Computed values

Calculations on V4Ru5Cu (P4/mmm, tetragonal) with DFT-r2SCAN (remark: metallic, and in good metals electrons carry most of the heat) yield a bulk over shear modulus of 2.30, a longitudinal sound speed of 6.42 km/s, a transverse sound speed of 3.37 km/s, a mean sound speed of 3.77 km/s, a Debye temperature of 474 K and a minimum lattice thermal conductivity of 1.3 W/(m K).

Calculations on AgNi2AuO4 (P-6m2, hexagonal) with r2SCAN+U yield an interband ε2 (3 eV) of 4.1 and an interband ε2 (5 eV) of 7.0.

Calculations on Li2CuRhF8 (Cmmm) with r2SCAN+U yield a quadrupole coupling size (Cu) of 111 MHz, a highest NQR line (Cu) of 56.0 MHz, a field gradient Vzz (Rh) of -20.1 ×10²¹ V/m² and a field gradient's asymmetry (Rh) of 0.36.

With DFT-r2SCAN, we obtain for Zr2CoRhBi2 (Pm) an energy above hull of 10 meV/atom, a cohesive energy of 4.97 eV/atom, a density of 10.12 g/cm³ and a formation energy with spin-orbit coupling of -0.572 eV/atom.

Calculations on V4Zn (I4/mmm, tetragonal) with DFT-r2SCAN yield an interband ε2 (3 eV) of 21 and an interband ε2 (5 eV) of 7.3.

With DFT-r2SCAN, we obtain for UCo (I213) a shear modulus of 71.5 GPa, a Young's modulus of 193 GPa, a Poisson ratio of 0.35, a density of 16.1 g/cm³, a hydrostatic bulk modulus of 211 GPa and a universal anisotropy index of 1.5. As measured, UCo (I213) has a density of 15.37 g/cm³ (body-centered cubic).

With r2SCAN+rVV10, we obtain for Sr2RhP (R3m) an elastic constant (C11) of 81.0 GPa, an elastic constant (C12) of 40.1 GPa, an elastic constant (C13) of 8.1 GPa, an elastic constant (C33) of 46.2 GPa, an elastic constant (C44) of 3.6 GPa and an elastic constant (C14) of 1.6 GPa.

With r2SCAN+U+rVV10, we obtain for Rb2NaTiCl6 (C2/m, monoclinic) a net moment of 0.00 μB/atom.

With DFT-r2SCAN, we obtain for Pd3BiSb (C2/m, monoclinic) a field gradient Vzz (Bi) of -21.7 ×10²¹ V/m², a field gradient's asymmetry (Bi) of 0.77, a quadrupole coupling size (Bi) of 221 MHz, a highest NQR line (Bi) of 35.0 MHz, a field gradient Vzz (Sb) of -19.1 ×10²¹ V/m² and a field gradient's asymmetry (Sb) of 0.05.

With DFT-r2SCAN, we obtain for Sr2AgIn7 (P-4m2, tetragonal) a mean Bader charge (Sr) of 1.41 e, a mean Bader charge (Ag) of -0.52 e and a mean Bader charge (In) of -0.33 e.

With DFT-r2SCAN, we obtain for Zr2Fe2Zn (Immm, orthorhombic) a field gradient Vzz (Zn) of 6.20 ×10²¹ V/m², a field gradient's asymmetry (Zn) of 0.63, a quadrupole coupling size (Zn) of 18.3 MHz and a highest NQR line (Zn) of 5.14 MHz.

With DFT-r2SCAN, we obtain for Ru2HfSi (Cmcm, orthorhombic) a reflectance (450 nm) of 50 %, a reflectance (550 nm) of 53 %, a reflectance (633 nm) of 52 % and a reflectance (650 nm) of 51 %.

Calculations on Sr2Ag3Zn (Fmmm, orthorhombic) with DFT-r2SCAN yield a nearest neighbours (Ag–Zn) of 2.62 Å and a nearest neighbours (Sr–Ag) of 3.38 Å.

Calculations on Ba2VS4 (P21/m, monoclinic) with r2SCAN+rVV10 yield an electron density of states mass of 3.6 m_e, an effective density of conduction states at 300 K of 1.7e+20 per cm³, a distance to the next conduction band of its spin of 0.01 eV, a distance to the conduction bottom of the other spin of 0.68 eV, a hole mass of 7.9 m_e and a hole density of states mass of 7.3 m_e.

With r2SCAN+rVV10, we obtain for HgBeTe2 (Pmc21, orthorhombic) a field gradient Vzz (Be) of 0.084 ×10²¹ V/m², a field gradient's asymmetry (Be) of 0.93, a quadrupole coupling size (Be) of 0.108 MHz and a highest NQR line (Be) of 0.061 MHz.

Calculations on FeNi6Rh (P4/mmm, tetragonal) with DFT-r2SCAN yield an energy of formation of -0.04 eV/atom.

With DFT-r2SCAN, we obtain for KAc2NpO6(O2) (P2/m, monoclinic) a distance to the next valence band of 0.37 eV.

Calculations on NaBaGaSe3 (Pnma) with r2SCAN+rVV10 yield an energy of formation of -1.50 eV/atom.

Calculations on AlCrO3 (R-3, rhombohedral) with r2SCAN+U yield a mean Bader basin volume (Cr) of 7.6 Å³, a mean Bader basin volume (Al) of 3.2 Å³ and a mean Bader basin volume (O) of 11.6 Å³.

With DFT-r2SCAN, we obtain for Fe2Ni8In (C2/m, monoclinic) a mean Bader basin volume (Fe) of 10.4 Å³, a mean Bader basin volume (Ni) of 11.5 Å³ and a mean Bader basin volume (In) of 14.3 Å³.

Calculations on Mo3SnN (Pm-3m, cubic) with DFT-r2SCAN yield a unscreened plasma energy of free electrons of 4.47 eV, a lowest plasmon of 19.59 eV, a plasmonic quality −ε1/ε2 at 633 nm of 0.26, a sunlight absorbed by an opaque piece of 35 %, a daylight through a 10 nm film of 16 % and a mean interband ε2 from 800 to 2500 nm of 51.

Calculations on Ag3RhBr2F6 (C2/m) with DFT-r2SCAN yield a volume of 17.2 Å³/atom.

With r2SCAN+rVV10, we obtain for In3SbS6 (P21/m, monoclinic) a field gradient Vzz (Sb) of -15.3 ×10²¹ V/m², a field gradient's asymmetry (Sb) of 0.04, a quadrupole coupling size (Sb) of 201 MHz and a highest NQR line (Sb) of 60.4 MHz.

With r2SCAN+rVV10, we obtain for TiNbTe4 (C2/m, monoclinic) a states at the Fermi level per eV per atom of its element (Ti 3d) of 1.11, a states at the Fermi level per eV per atom of its element (Nb 4d) of 1.36, a states at the Fermi level per eV per atom of its element (Te 5s) of 0.010 and a states at the Fermi level per eV per atom of its element (Te 5p) of 0.21.

Calculations on Ti4CrSb2 (I4/mcm) with DFT-r2SCAN yield a net moment of 0.04 μB/atom.

Calculations on YPd2Sn (P21/m, monoclinic) with DFT-r2SCAN yield a states at Fermi level with spin-orbit coupling of 0.42 per eV per atom.

With DFT-r2SCAN, we obtain for HfTaC2 (P4/mmm, tetragonal) a nearest neighbours (Hf–C) of 2.26 Å and a nearest neighbours (Ta–C) of 2.26 Å.

Calculations on TiNbSi (P-62m, hexagonal) with DFT-r2SCAN yield a quadrupole coupling size (Nb) of 22.9 MHz and a highest NQR line (Nb) of 3.60 MHz.

With DFT-r2SCAN, we obtain for La3IrZn3 (C2/m, monoclinic) a resistivity times mean free path along worst axis of 31.1 ×10⁻¹⁶ Ω m².

With r2SCAN+rVV10, we obtain for C16H12Cl2HgN4O2 (P-1, triclinic) a quadrupole coupling size (Cl) of 37.4 MHz and a highest NQR line (Cl) of 18.9 MHz.

Calculations on Cs2K5O2Cl3 (I4/mmm, tetragonal) with r2SCAN+rVV10 yield a mean electron mass of 0.46 m_e.

Calculations on TlCuThTe3 (Cmcm, orthorhombic) with r2SCAN+rVV10 yield a mean electron mass of 0.91 m_e.